Computed values

compound	space group	case	theory	remark	result
ScY3O6	Ia-3	substitutional Mg impurity at the Y site, growth conditions giving the lowest defect formation energy	r²SCAN with HSE06 band edges	further charges may be stable	formation energy with Fermi level at valence band top (charge +1) 1.27 eV; formation energy with Fermi level at valence band top (charge 0) 2.18 eV; formation energy with Fermi level at valence band top (charge -1) 3.35 eV
TlLuTe2	R-3m	Tl on Lu's site, in the growth that favours it most	r²SCAN+rVV10 with HSE06 band edges	further charges may be stable; Its formation energy is below zero at every Fermi level, so either the crystal takes up this defect in bulk, or a competing phase that would limit it isn't listed	formation energy with Fermi level at valence band top (charge -2) -0.18 eV
ThNBr (thorium nitride bromide)	P4/nmm	Br vacancy, growth conditions giving the lowest defect formation energy	r²SCAN+rVV10 with HSE06 band edges	further charges may be stable	formation energy with Fermi level at valence band top (charge +1) -1.94 eV; formation energy with Fermi level at valence band top (charge 0) 0.82 eV; formation energy with Fermi level at valence band top (charge -1) 4.30 eV
Mg5Rb2As4	Cmcm	substitutional Ba impurity at the Rb site, growth conditions giving the lowest defect formation energy	r²SCAN+rVV10 with HSE06 band edges	-	formation energy with Fermi level at valence band top (charge +1) -0.92 eV; formation energy with Fermi level at valence band top (charge 0) 1.16 eV